Computed values

Mg4TeO7 (R3, #146); SCAN (remark: doubtful: it includes the strain energy of another functional's geometry); excess enthalpy over a mechanical mixture of Pa-3 MgO2 and Pa-3 MgTe2: 266.6 meV per atom
Mg4Te5O3 (R3, #146); rMS-RPBEl (remark: doubtful: the cell and its end members may not have kept one structure); excess enthalpy over a mechanical mixture of Pa-3 MgO2 and Pa-3 MgTe2: 88.93 meV per atom